DFT results

At the optPBE-vdW level, LiO8 (space group F222) shows an E_form of -0.45 eV/atom. According to rev-vdW-DF2, CsLiSe (space group #129) has an E_form of -1.26 eV/atom. According to OFR2, Ba3W2N6 (space group #139) (remark: doubtful: it includes the strain energy of another functional's geometry) has an E_form of -1.02 eV/atom. At the LDA level, BiSbSTe2 (space group P2/m) shows an E_form of -0.26 eV/atom. At the PBEsol level, LiIO3 (space group #31) shows an E_form of -1.04 eV/atom. When LiIO3 (P63) is measured, the formation enthalpy is -122.35 kcal/mol, or -1.0611 eV/atom (298 K). According to r2SCAN, NiTa2S2O4 (space group Cm) has an E_form of -1.95 eV/atom. At the TM level, Cd5SnS5Te (space group #156) shows an E_form of -0.48 eV/atom. At the r2SCAN level, TlSe-type KInS2 (space group I4/mcm) shows an E_form of -1.14 eV/atom. At the PBEsol level, Y2SiMoO8 (space group #82) shows an E_form of -3.00 eV/atom. According to r2SCAN+SOC, ordered In0.8Ga0.2N (space group #82) has an E_form of -0.18 eV/atom. At the AM05 level, TiRu4Zn2Ge (space group #123) shows an E_form of -0.28 eV/atom. At the PBEsol level, ordered In0.25Ga0.75As0.25P0.75 (space group #160) shows an E_form of -0.31 eV/atom. At the rev-vdW-DF2 level, SnBiO2I (space group #107) shows an E_form of -1.32 eV/atom. According to r2SCAN+rVV10, Cd2ZnSe3 (space group #9) has an E_form of -0.75 eV/atom. According to LDA, Sr2SnS3Se (space group #40) (remark: doubtful: it includes the strain energy of another functional's geometry) has an E_form of -1.44 eV/atom. At the rVV10 level, NbMoSeTe3 (space group #156) shows an E_form of -0.38 eV/atom.